Calculated properties

When the formation of the Fe(OH)⁺/O⁻ ion pair in electron collisions with free FeO(OH) molecules is calculated with ωB97M-V//ωB97X-D3(BJ) (remark: not checked against measurements; unsure, as CCSD(T) disagrees; a ground state's spin is unsure), the thermochemical threshold at 0 K is 10.32 eV.